DFT results

At the DFT (PBEsol) level, Y₄AsN₃ (space group Pm-3m, no. 221) shows a Debye temperature Θ_D from the average sound velocity of 521.4 K.
At the HISS level, Al₃CuNi₂ (space group Cmmm, no. 65) shows a Debye temperature Θ_D from the average sound velocity of 540.7 K.
At the HSE06 hybrid DFT level, ZnV₅ (space group Cmmm, no. 65) shows a Debye temperature Θ_D from the average sound velocity of 417.6 K.
At the DFT (PBEsol) level, In₆P₂As₃Sb (space group Pmm2, no. 25) shows a Debye temperature Θ_D from the average sound velocity of 243.9 K.
According to DFT (PBEsol), HgSnSrO₂Br₂ (space group Cm, no. 8) has a Debye temperature Θ_D from the average sound velocity of 190.9 K.
According to DFT (PBEsol), NaCuS (space group P63/mmc) has a Debye temperature Θ_D from the average sound velocity of 347.9 K.
According to DFT (PBEsol), Al₄Ni₃Ag (space group Cmmm, no. 65) has a Debye temperature Θ_D from the average sound velocity of 432.9 K.
According to DFT (PBEsol), Al₅PtNbTi (space group Pmm2, no. 25) has a Debye temperature Θ_D from the average sound velocity of 484.9 K.
At the HSEsol level, NaLiCa2SbP (space group Pm) shows a Debye temperature Θ_D from the average sound velocity of 238.2 K.
At the HSE06 hybrid DFT level, Al₂Ca₂S₅ (space group Ima2, no. 46) shows a Debye temperature Θ_D from the average sound velocity of 402.4 K.
According to r2SCAN meta-GGA, SrSiN₂ (space group I-42d, no. 122) has a Debye temperature Θ_D from the average sound velocity of 579.1 K.
At the r2SCAN meta-GGA level, InAu2AsS4 (space group P1) shows a Debye temperature Θ_D from the average sound velocity of 135.3 K.
According to DFT (PBEsol), HfTi2Si6 (space group C222) has a Debye temperature Θ_D from the average sound velocity of 611.5 K.
According to DFT (PBEsol), BiAlNaH (space group P6₃mc, no. 186) has a Debye temperature Θ_D from the average sound velocity of 215.4 K.
According to BLYP, AgBa₂ (space group I4/mmm, no. 139) (remark: doubtful: it relaxed to a cell whose proportions differ from the given one's by over 8%) has a Debye temperature Θ_D from the average sound velocity of 131.9 K.
At the DFT (PBEsol) level, InAl2P2Sb (space group P3m1) shows a Debye temperature Θ_D from the average sound velocity of 292.1 K.